{"compound": "As₂Ga₅In₂Sb₅", "space_group": "Imm2, No. 44", "system": "As-site P (P_As), on 1 of 4 sublattice sites", "method": "r²SCAN+D3(BJ)", "calculated E_gap (HOMO-LUMO) [eV]": 0.000}
{"compound": "ordered In₀.₆₂₅Ga₀.₂₅Al₀.₁₂₅N", "space_group": "P3m1, No. 156", "system": "In-site Hg (Hg_In) (site 1 of 5), on 1 of 20 sublattice sites", "method": "HSE06 hybrid DFT", "remark": "doubtful: a missing or small moment may come from starting with too little spin, or none", "calculated E_gap (HOMO-LUMO) [eV]": 0.000}
{"compound": "Al₄As₆BIn", "space_group": "P3m1, No. 156", "system": "In-site Sn (Sn_In), on 1 of 4 sublattice sites", "method": "r2SCAN meta-GGA", "calculated E_gap (HOMO-LUMO) [eV]": 0.000}
{"compound": "HfPtSi", "space_group": "Pnma, No. 62", "method": "r²SCAN+SOC", "calculated E_gap (HOMO-LUMO) [eV]": 0.000}
{"compound": "AlO₆Pb₂Ta", "space_group": "Fm3̄m, No. 225", "system": "neutral Pb vacancy defect (Vac_Pb), 30-atom supercell", "method": "CAM-B3LYP", "calculated E_gap (HOMO-LUMO) [eV]": 4.410}
{"compound": "AsBa₃P", "space_group": "Cmmm, No. 65", "system": "As-site Se (Se_As) (4-fold site), on 1 of 6 sublattice sites", "method": "r²SCAN+D3(BJ)-ATM", "calculated E_gap (HOMO-LUMO) [eV]": 0.000}
{"compound": "Al₂Ru", "space_group": "I4/mmm, No. 139", "system": "Ru-site Pb (Pb_Ru), 4.17% Pb doping", "method": "HSE06 hybrid DFT", "remark": "doubtful", "calculated E_gap (HOMO-LUMO) [eV]": 0.000, "net spin magnetic moment per cell [μ_B]": 2}
{"compound": "Sn5Ge8C", "space_group": "Cm", "system": "Si substituting for Sn (site 5 of 5), 1 in 15", "method": "DFT-LDA", "calculated E_gap (HOMO-LUMO) [eV]": 0.000}
{"compound": "rhombohedral barium bismuthate", "system": "Bi-site Au (Au_Bi) (site 2 of 2), on 1 of 6 sublattice sites", "method": "TM", "calculated E_gap (HOMO-LUMO) [eV]": 0.380}
{"compound": "F₁₂NiV₂", "space_group": "P1̄, No. 2", "system": "neutral vanadium vacancy defect (Va_V), 45-atom supercell", "method": "rVV10", "calculated E_gap (HOMO-LUMO) [eV]": 0.086}
{"compound": "Ba2RuN2", "space_group": "I4/mmm", "system": "La substituting for Ba, 1 in 10", "method": "DFT (PBEsol)", "calculated E_gap (HOMO-LUMO) [eV]": 0.000}
{"compound": "In₂N₆Sc₃Y", "space_group": "P2/m, No. 10", "system": "N-site As (As_N) (next to 4 In and 2 Sc), on 1 of 12 sublattice sites", "method": "vdW-DF2", "calculated E_gap (HOMO-LUMO) [eV]": 0.101}
{"compound": "AsIn₂N", "space_group": "P1, No. 1", "method": "r2SCAN meta-GGA", "calculated E_gap (HOMO-LUMO) [eV]": 0.000}
{"compound": "Cu2HgSnS4", "space_group": "I-42m", "system": "Pt substituting for Sn, 1 in 5", "method": "rMS-RPBEl", "calculated E_gap (HOMO-LUMO) [eV]": 0.000}
{"compound": "PdSe2", "space_group": "Pa-3", "system": "Pb substituting for Pd, 6.25% Pb", "method": "GAM", "calculated E_gap (HOMO-LUMO) [eV]": 0.000}
{"compound": "GaMgO₄Sc", "space_group": "R3m, No. 160", "system": "Mg-site Ag (Ag_Mg), on 1 of 4 sublattice sites", "method": "PBE0", "calculated E_gap (HOMO-LUMO) [eV]": 2.430, "net spin magnetic moment per cell [μ_B]": 1, "largest atomic spin magnetic moment [μ_B]": 0.479}